crystal, case, method, remark, result
BuOH adsorbed on amorphous SiO2 with 4.1 Si-CH3 per nm², "coverage 0.69 per nm², intact", ωB97M-V//r2SCAN+rVV10, "not checked against measurements; one small patch, and a learned potential made the glass", adsorption energy E_ads (negative = exothermic) -0.66 eV
CF2/m-HfO2(-111) (clean surface), "coverage 0.76 per nm², intact", rev-vdW-DF2//r2SCAN+rVV10, "not checked against measurements; at best metastable, as a reacted form is lower in r2SCAN+rVV10", adsorption energy E_ads (negative = exothermic) -1.75 eV
"AlMe2Cl adsorbed on Si(100)-(2×1), with one OH and one H on each dimer, and every OH on the same side of the row", "coverage 0.85 per nm², intact", rev-vdW-DF2//r2SCAN+rVV10, "not checked against measurements; counts from the monomer, though the vapour can be largely dimers", adsorption energy E_ads (negative = exothermic) -1.49 eV
SiHMe3 adsorbed on amorphous Al2O3 with 7.2 OH per nm², "coverage 0.90 per nm², intact", rev-vdW-DF2//r2SCAN+rVV10, "not checked against measurements; one small patch, and a learned potential made the glass; the surface is metastable, as it has a lower form", adsorption energy E_ads (negative = exothermic) -0.50 eV
cyclo-CH2CH2CH2CHCH adsorption structure on Ru(10-11), -, rev-vdW-DF2, this method missed its lab check, E_ads (negative if bound) -1.79 eV; formation energy referenced to gas-phase CH4 and H2 3.02 eV
CH2CHCCH adsorbate on Mo(321), -, RPBE//rev-vdW-DF2, the same calculation in rev-vdW-DF2 missed its lab check, E_ads (negative if bound) -3.68 eV; formation energy referenced to gas-phase CH4 and H2 3.44 eV
ClF3 on the 2×1 reconstructed Ge(100) surface terminated by one H per dimer atom, "coverage 0.78 per nm², intact", rev-vdW-DF2//r2SCAN+rVV10, "not checked against measurements; at best metastable, as a reacted form is lower in r2SCAN+rVV10", adsorption energy E_ads (negative = exothermic) -0.67 eV
NH3 adsorbed on β-Si3N4(0001) with 6.0 F and 6.0 NH per nm², "coverage 0.67 per nm², intact", ωB97M-V//r2SCAN+rVV10, not checked against measurements, adsorption energy E_ads (negative = exothermic) -0.44 eV